| crystal | symmetry | system | method | length of the most stretched Si–O bond at 0% tensile strain [angstrom] | length of the most stretched Si–O bond at 1.2% tensile strain [angstrom] | length of the most stretched Si–O bond at 3% tensile strain [angstrom] | length of the most stretched Si–O bond at 6% tensile strain [angstrom] | length of the most stretched Si–O bond at 9% tensile strain [angstrom] | length of the most stretched Si–O bond at 12% tensile strain [angstrom] |
|---|---|---|---|---|---|---|---|---|---|
| SiO₂ | P3₁21, No. 152 | α-quartz structure, uniaxial strain perpendicular to the (0001) plane, in-plane lattice parameters fixed | r2SCAN | 1.613 | 1.613 | 1.614 | 1.616 | 1.617 | 1.627 |